Computed values

DFT-HSE06 run on cubic CuAg7 (Fm-3m, cubic), Zn atom occupying a Cu lattice site, 1-in-4 replacement finished: density of electronic states g(E) within roughly 0.4 eV on either side of the Fermi level = 0.231 states/eV per atom
DFT-PBEsol run on monoclinic AgCuCs4As2 (C2/m, monoclinic) finished: conduction-band effective mass = 0.39 m_e
r²SCAN+SOC run on rhombohedral VBaF6 (11-20) surface (R-3, rhombohedral), slab thickness = 3.7 Å finished: maximum atom-resolved spin moment = 0.967 μ_B, largest magnitude of the atomic orbital moment μ_L = 0.006 μ_B
DFT-PBEsol run on B2 CoSc (110) surface, slab thickness = 13.0 Å (remark: doubtful) finished: surface energy = 2.01 J/m^2
rMS-RPBEl run on trigonal Bi2Mn2Ca (P-3m1, trigonal), neutral Mn vacancy, 30-atom host supercell, chemical potentials taken from the elemental phases (remark: doubtful: it includes the strain energy of another functional's geometry) finished: defect formation enthalpy ΔH_f = 0.89 eV
DFT-PBEsol run on monoclinic ordered Mg0.5Cd0.5Te (010) surface (Cm, monoclinic), slab thickness = 11.4 Å finished: CBM depth below vacuum = 3.68 eV
r²SCAN-L run on monoclinic GaY4TeSe2 (P2/m, monoclinic), neutral Ga antisite on the Se site (site 2 of 2), 32-atom host supercell, chemical potentials taken from the elemental phases (remark: doubtful: it includes the strain energy of another functional's geometry) finished: defect formation enthalpy ΔH_f = 2.66 eV
DFT (LDA) run on Mg8Bi (I4/mmm), (100) surface, 19.4 Å film (remark: doubtful) finished: density of electronic states g(E) within roughly 0.2 eV on either side of the Fermi level = 0.402 states/eV per atom
DFT-PBEsol run on Rh4Ni (I4/m), (110) surface, 12.5 Å film finished: workfunction = 4.84 eV
DFT-r2SCAN run on orthorhombic GaNi2Ge2 (010) surface (Pmmn, orthorhombic), slab thickness = 8.2 Å finished: average distance from each atom to its closest neighbor = 2.416 Å, geometric slab thickness excluding atomic radii = 6.473 Å, shortest nearest-neighbor distance = 2.362 Å
DFT-HSE06 run on triclinic Cd4SiGe3P4As4 (P1, triclinic) finished: volume = 23.5 Å³ per atom
optPBE-vdW run on Heusler SnNiRh2 (110) surface, slab thickness = 8.6 Å finished: magnetization M = 0.29 μB per atom